- double perovskite MoLa2LiO6: HSE calculated band gap 1.64 eV
- CrCs2Se3 (Cmcm): r²SCAN largest atomic moment 2.36 μB, magnetisation 0.11 T, size of the spin polarisation at Fermi level 100 %, lead of parallel spins over the best other order 7 meV per magnetic atom
- SiAs4S8 (F-43m): diffusion Monte Carlo on cohesion (with LDA's fixed nodes, against r2SCAN+rVV10) correction by diffusion Monte Carlo to the cohesive energy -0.25 eV per atom
- ordered Sr0.75Ca0.25S (Cmmm), temperature: 300: PET-OMAD, anharmonic (SCPH), static frequency at 300 K, on a structure that the potential relaxed and DFT didn't static frequency of the lowest optical mode at Γ at 300 K by SCPH in a learned potential 86 cm⁻¹